Simulation summary

amorphous HfO2 with 6.7 OH per 100 Å² of surface, HfCl4 adsorbed on a full inhibitor layer of HCOOH (bound by HCOOH + OH* → CHO2* + H2O; 6.7 per nm²), in-plane cell area 1.19 nm² by transition-state theory on optB88-vdW//r²SCAN+rVV10 (remark: not checked against measurements; one patch of a glass that a learned potential made; with estimated vibrations) → k_B T² d ln k_des/dT for molecular desorption at 250 °C 1.12 eV, log10 of the rate constant for non-dissociative desorption in s⁻¹ at 150 °C 5.2, log10 of the rate constant for non-dissociative desorption in s⁻¹ at 250 °C 7.8, log10 of the rate constant for non-dissociative desorption in s⁻¹ at 350 °C 9.5
amorphous SiO2 with 4.1 OH per nm², tris(cyclopentadienyl)lanthanum adsorbed on a full inhibitor layer of (dimethylamino)trimethylsilane (bound by SiMe3(NMe2) + H* → SiC3H9* + C2H7N; 2.8 per nm²), less one molecule per cell,, 1.45 nm² cell by transition-state theory on optB88-vdW//r²SCAN+rVV10 (remark: not checked against measurements; one patch of a glass that a learned potential made; the slab has a lower form; with estimated vibrations) → k_B T² d ln k_des/dT for molecular desorption at 250 °C 1.17 eV, log10 of the rate constant for non-dissociative desorption in s⁻¹ at 150 °C 3.6, log10 of the rate constant for non-dissociative desorption in s⁻¹ at 250 °C 6.3, log10 of the rate constant for non-dissociative desorption in s⁻¹ at 350 °C 8.1
bare W(110), tetrakis(dimethylamido)molybdenum adsorbed on a full inhibitor layer of aniline (bound by aniline → C6H6N* + ½ H2; 2.7 per nm²), less one molecule per cell,, 1.48 nm² cell by transition-state theory on optB88-vdW//r²SCAN+rVV10 (remark: not checked against measurements; its electronic state is in doubt; with estimated vibrations) → k_B T² d ln k_des/dT for molecular desorption at 250 °C 0.96 eV, log10 of the rate constant for non-dissociative desorption in s⁻¹ at 150 °C 7.2, log10 of the rate constant for non-dissociative desorption in s⁻¹ at 250 °C 9.4, log10 of the rate constant for non-dissociative desorption in s⁻¹ at 350 °C 10.9
clean Ru(0001) surface, H2O adsorbed on a full inhibitor layer of methanesulfonic acid (bound by MeSO3H → CH3SO3* + ½ H2; 5.7 per nm²), in-plane cell area 1.57 nm² by transition-state theory on optB88-vdW//r²SCAN+rVV10 (remark: r2SCAN+rVV10 missed its lab check on layers' densities and losses; the reference surface relaxed to a lower form) → k_B T² d ln k_des/dT for molecular desorption at 250 °C 0.40 eV, log10 of the rate constant for non-dissociative desorption in s⁻¹ at 150 °C 9.9, log10 of the rate constant for non-dissociative desorption in s⁻¹ at 250 °C 10.9, log10 of the rate constant for non-dissociative desorption in s⁻¹ at 350 °C 11.5, log10 of the rate constant for non-dissociative desorption in s⁻¹ at 450 °C 11.9
TiN (100), bare, Mo(CO)6 adsorbed on a full inhibitor layer of trimethoxy(phenyl)silane (bound by SiPh(OMe)3 → SiC8H11O2* + CH3O*; 1.1 per nm²), less one molecule per cell,, in-plane cell area 1.78 nm² by transition-state theory on optB88-vdW//r²SCAN+rVV10 (remark: not checked against measurements; its electronic state is in doubt; with estimated vibrations) → k_B T² d ln k_des/dT for molecular desorption at 250 °C 1.75 eV, log10 of the rate constant for non-dissociative desorption in s⁻¹ at 150 °C -1.9, log10 of the rate constant for non-dissociative desorption in s⁻¹ at 250 °C 2.1, log10 of the rate constant for non-dissociative desorption in s⁻¹ at 350 °C 4.8